Crystal & Symmetry & Case & Theory & Remark & Substitution energy [eV] \\
\hline
rhombohedral Ga7P6As & #160 & Zn_Ga center (site 6 of 7), 1 in 21 & r2SCAN+rVV10 & - & 0.9 \\
stannite HgCu2GeS4 & #121 & Pd_Cu center, 1 in 8 & TM & doubtful: it includes the strain energy of another functional's geometry & 1.0 \\
monoclinic thallium tetracyanoborate & #15 & Ge_C center, 1 in 16 & DFT-PBEsol & doubtful: the cell isn't fully relaxed & 2.2 \\
tetragonal ordered Cd0.2Hg0.8Te & #82 & As_Te center (next to 4 Hg), 1 in 15 & DFT-r2SCAN & - & 1.0 \\
tetragonal Bi2EuO4Cl & #123 & Br_Cl center, 1 in 4 & DFT-r2SCAN & doubtful: it includes the strain energy of another functional's geometry & 0.3 \\
trigonal In3Cu8Mg & #156 & Si_In center (next to 12 Cu, 3 In and 1 Mg), 1 in 9 & DFT-HSE06 & - & 0.9 \\
orthorhombic MoWS2Se2 & #25 & I_S center (next to 1 Mo and 2 W), 1 in 8 & DFT-HSE06 & doubtful: it includes the strain energy of another functional's geometry & 2.5 \\
orthorhombic TlLi2 & #63 & Ag_Tl center, 1 in 12 & DFT (LDA) & doubtful: it includes the strain energy of another functional's geometry & 0.4 \\
Mg3Zn5S5Se3 & Pm & Cl substituting for Se (site 3 of 3), 1 in 6 & DFT-r2SCAN & - & 1.5 \\
Sc4RhPd3 & P4/mmm & In substituting for Pd (next to 6 Pd and 8 Sc), 1 in 12 & r2SCAN+rVV10 & - & 1.0 \\
tetragonal AuPtCa2 & #123 & Pd_Au center, 1 in 8 & r2SCAN+SOC & doubtful: it includes the strain energy of another functional's geometry & 0.2 \\
orthorhombic Pt3Ge2 & #63 & Re_Pt center (10-fold site), 1 in 18 & DFT-HSE06 & - & 2.0 \\